formula; symmetry; case; method; remark; result
monoclinic ZrO2; P21/c; pair made of Mg at the Zr position and C at the O position (Mg_Zr–C_O); PBE0; -; "binding energy of the complex (isolated defects minus complex) for (C_O–Mg_Zr)⁰ formed from C_O²⁺ + Mg_Zr²⁻ 1.77 eV; binding energy of the complex (isolated defects minus complex) for (C_O–Mg_Zr)²⁻ formed from C_O⁰ + Mg_Zr²⁻ 0.39 eV; binding energy of the complex (isolated defects minus complex) for (C_O–Mg_Zr)⁴⁻ formed from C_O²⁻ + Mg_Zr²⁻ -1.27 eV"
4H-SiC; -; pair made of a missing Si atom and F at the C position (v_Si–F_C); hybrid DFT (HSE06); "v_Si(-4) may not be converged; v_Si can rearrange into a lower defect"; binding energy of the complex (isolated defects minus complex) for Fermi level at the conduction band minimum 4.23 eV
m-HfO2; -; pair made of a missing O atom and Si at the Hf position (v_O–Si_Hf); DFT (r2SCAN); "some electrons of Si_Hf–v_O(-4) may be the host's own; some electrons of Si_Hf(-2) may be the host's own"; binding energy of the complex (isolated defects minus complex) for (Si_Hf–v_O)⁴⁻ formed from Si_Hf²⁻ + v_O²⁻ 1.30 eV
ZrHfO4; Pc; pair made of a missing Zr atom and Ta at the Hf position (v_Zr–Ta_Hf), an ordered alloy; hybrid DFT (HSE06); "Ta_Hf–v_Zr can rearrange into a lower defect; v_Zr can rearrange into a lower defect"; "binding energy of the complex (isolated defects minus complex) for (Ta_Hf–v_Zr)⁻ formed from Ta_Hf⁺ + v_Zr²⁻ 0.68 eV; binding energy of the complex (isolated defects minus complex) for (Ta_Hf–v_Zr)³⁻ formed from Ta_Hf⁺ + v_Zr⁴⁻ 0.95 eV; binding energy of the complex (isolated defects minus complex) for (Ta_Hf–v_Zr)⁴⁻ formed from Ta_Hf⁰ + v_Zr⁴⁻ 0.32 eV"